Computed values

## β-Si<sub>3</sub>N<sub>4</sub>(10-10) (4.5 NH<sub>2</sub>/nm², 4.5 NH/nm²) after Br substitution of 1.5 NH<sub>2</sub>/nm², reaction NH2(surface) + HBr(g) → Br(surface) + NH3(g), 1.32 nm² supercell
HSE06//r²SCAN+rVV10 results
remark: not checked against measurements
mean reaction energy between zero coverage and this coverage: -0.15 eV
mean reaction energy between 0.8 nm⁻² and this coverage: -0.07 eV

## initially bare Si(100), with buckled dimers (p(2×2)), after adsorbing 0.8 S per nm², reaction H2S(g) → S(surface) + H2(g), 1.18 nm² cell
r²SCAN+rVV10 results
remark: this method missed its lab check on metals
mean reaction energy between zero coverage and this coverage: -1.73 eV

## Ge(111), with one H on each top Ge atom, after adsorbing 3.2 H per nm², reaction 1/2 H2(g) → H(surface), 1.25 nm² cell
RPBE//r²SCAN+rVV10 results
remark: r2SCAN+rVV10 missed its lab check on metals; a rebuilt layer, which a real surface needn't reach
mean reaction energy between zero coverage and this coverage: 0.33 eV
mean reaction energy between 1.6 nm⁻² and this coverage: 0.24 eV

## initially bare GaAs(110), after adsorbing 26.6 O per nm², reaction O(g) → O(surface), 1.35 nm² cell
RPBE//r²SCAN+rVV10 results
remark: r2SCAN+rVV10 missed its lab check on metals; a rebuilt layer, which a real surface needn't reach
mean reaction energy between zero coverage and this coverage: -4.85 eV